According to MS-PBEl, V_{As}^0 in SrAuAs [P63/mmc, no. 194] (periodic cell with 24 atoms) (remark: doubtful) has a total spin magnetic moment of the cell of 0.485 μ_B and a largest local magnetic moment (spin contribution) of 0.020 μ_B.

At the mBEEF level, NbVNi6 [P-6m2, no. 187] shows a mean density of states in a window of roughly ±0.4 eV centred on EF of 0.711 states/eV per atom and a mixing energy relative to VNi3 and NbNi3 in the P63/mmc structure of 11.87 meV atom⁻¹.

According to HISS, a (010)-oriented surface of barium cobaltate (BaCoO3) [Cmcm, no. 63] (9.6 Å thick layer) has a valence band maximum below the vacuum level of 5.24 eV.

At the DFT (r2SCAN) level, the (001) surface of WAl [Fd-3m] (10.9 Å film) (remark: doubtful) shows a mean density of states in a window of roughly ±0.2 eV centred on EF of 0.542 states/eV per atom.

At the DFT-PBEsol level, Ge_{Sb} in Cs3SbTe3 [R3m, no. 160] (substituted fraction x = 1/4) shows a total spin magnetic moment of the cell of 1 μ_B and a largest local magnetic moment (spin contribution) of 0.177 μ_B.

According to DFT (r2SCAN), In substituting for Mg in MgZrRh [P4/nmm] (1 in 18) has a mean density of states in a window of roughly ±0.4 eV centred on EF of 0.566 states/eV per atom.

At the r2SCAN+D3(BJ) level, a (010)-oriented surface of Cd3ZnS3Se [Cm, no. 8] (8.1 Å thick layer) shows an EA of 3.96 eV.

At the DFT-PBEsol level, FrCdP [P4/nmm] shows a softest optical mode frequency at q = 0 (negative if unstable) of 44.08 cm-1.